| Compound | Symmetry | System | Method | Remark | Result |
|---|---|---|---|---|---|
| HfO2 | Pca21 | C on O's site next to a vacancy of O, in its lowest form at each charge | DFT (r2SCAN) | its two charges lie on unlike sites or axes; not checked against measurements | charge-state transition level (-2/-4) referenced to the VBM 4.78 eV; ∂(ε(-2/-4) − E_VBM)/∂P 18 meV/GPa; pressure coefficient of the depth of the (-2/-4) charge transition level below the conduction band edge -7 meV/GPa |
| nitrogen incorporated in place of oxygen in an amorphous oxide of In, Ga and Zn in the atomic ratio 3:2:1 | - | at an O site originally bonded to In at 2.08 Å, In at 2.13 Å, In at 2.27 Å | hybrid DFT (HSE06) | a learned potential made the glass; not checked against measurements, and a related check on crystals missed; one site in one model | charge-state transition level (+1/-1) referenced to the VBM 1.64 eV |
| Si on Se's site in free-standing monolayer 2H-MoSe2 | - | - | dielectric-dependent range-separated hybrid r²SCAN | depends on the cell's size; such values missed their lab check | charge-state transition level (+1/0) referenced to the VBM 0.10 eV; charge-state transition level (+1/0) under the CBM 2.33 eV; vacuum-referenced (+1/0) charge transition level -5.88 eV |
| α-quartz silicon(IV) oxide | - | Sc substituting for Si, net spin 2 μB at charge +1 and 1 μB at charge 0, in a metastable form at charge +1 | hybrid DFT (HSE06) | the same atoms are lower as another defect | charge-state transition level (+1/0) referenced to the VBM 0.39 eV; charge-state transition level (+1/0) under the CBM 7.44 eV |
| β-gallium sesquioxide | - | complex of Li substituting for Ga and Li substituting for Ga, in its lowest form at each charge | DFT (r2SCAN) | the pair may not be bound; its two charges lie on unlike sites or axes; not checked against measurements | charge-state transition level (-1/-3) referenced to the VBM 1.30 eV; ∂(ε(-1/-3) − E_VBM)/∂P -3 meV/GPa; pressure coefficient of the depth of the (-1/-3) charge transition level below the conduction band edge 48 meV/GPa |
| free-standing 1T-SnSe2 monolayer with Si at the Sn site | - | - | dielectric-dependent range-separated hybrid r²SCAN | such values missed their lab check | charge-state transition level (+2/0) referenced to the VBM 0.52 eV; charge-state transition level (+2/0) under the CBM 1.84 eV; vacuum-referenced (+2/0) charge transition level -6.53 eV |
| O_i in low-density a-InGaZnO4 (ρ = 4.75 g/cm³) | - | mean over sites | hybrid DFT (HSE06) | a learned potential made the glass; not checked against measurements, and a related check on crystals missed | charge-state transition level (0/-2) referenced to the VBM 1.48 eV |
| ordered Sc0.125Al0.875N | Cm, No. 8 | Ru substituting for Al, an ordered alloy, on the 2a site with 4 N neighbours at a mean 1.91 Å | r²SCAN with HSE06 band edges | less sure for a partly filled d or f shell; the host's gap may be too narrow | charge-state transition level (-1/-2) referenced to the VBM 3.97 eV; charge-state transition level (-1/-2) under the CBM 1.38 eV |